Simulation summary

zirconium nitride (space group Fm-3m, no. 225), Ti randomly substituted for Zr, c = 2.9/100 per lattice site, or 6% relative to Zr sites only / PBEsol / typical distance from Ti to the nearest Ti: 4.84 Å / typical distance from Ti to the nearest Zr: 3.17 Å / typical distance from Ti to the nearest N: 2.20 Å / typical distance from Zr to the nearest Zr: 3.19 Å / typical distance from Zr to the nearest N: 2.26 Å / typical distance from N to the nearest N: 3.19 Å
amorphous solid Ti24W36N40, liquid-quenched / PBEsol (remark: its elements have begun to separate, so it may depend on the cell's size; a learned potential made the glass) / typical distance from Ti to the nearest Ti: 2.84 Å / typical distance from Ti to the nearest W: 2.79 Å / typical distance from Ti to the nearest N: 1.98 Å / typical distance from W to the nearest W: 2.65 Å / typical distance from W to the nearest N: 2.05 Å / typical distance from N to the nearest N: 2.69 Å